## Heusler TiCu2Al, Sn substituting for Al (Sn_Al), 1 of 8 replaced
PBEsol results
near-Fermi-level density of states (DOS, window half-width ≈ 0.4 eV): 0.495 states/eV per atom

## triclinic Ag17Cu3 (P1, no. 1), Li substituting for Ag (Li_Ag) (site 13 of 17), 1 of 34 replaced
r²SCAN results
length of lattice vector a: 6.387 Å
lattice parameter b: 7.519 Å
c lattice constant: 7.550 Å
doped-site bond distance d_avg, averaged over the 12 nearest neighbours: 2.837 Å
relative change in volume per atom: -0.536 %

## MoPd2 (Cmcm)
HSE06 results
near-Fermi-level density of states (DOS, window half-width ≈ 0.2 eV): 0.403 states/eV per atom

## orthorhombic La3IrO7 (Cmcm, no. 63)
r²SCAN results
near-Fermi-level density of states (DOS, window half-width ≈ 0.4 eV): 0.219 states/eV per atom
spin polarization near the Fermi level: -77.68 %
maximum atom-resolved spin moment: 0.955 μB

## cinnabar-type mercury selenide, Na substituting for Hg (Na_Hg), 1 of 12 replaced
r²SCAN results
energy of substitution: -0.65 eV

## Y5TiN6 (C2/m)
PET-MAD-S 1.6 (machine-learned potential) results
G_VRH: 125.6 GPa
Hill-averaged Young's modulus: 298.9 GPa
Poisson's ratio (Voigt–Reuss–Hill average): 0.190
longitudinal acoustic velocity (polycrystalline average): 7.537 km/s
vt (polycrystal): 4.662 km/s
θD from elastic constants: 638.1 K

## NiBi2F8 (C2/m), sheet, 2 layers
rVV10 results
remark: not the ground state
maximum atom-resolved spin moment: 1.685 μB

## monoclinic IrBiSe (P21/c, no. 14)
PET-MAD-S 1.6 (machine-learned potential) results
G_VRH: 67.41 GPa
Hill-averaged Young's modulus: 170.4 GPa
Poisson's ratio (Voigt–Reuss–Hill average): 0.264
longitudinal acoustic velocity (polycrystalline average): 4.192 km/s
vt (polycrystal): 2.373 km/s
θD from elastic constants: 279.5 K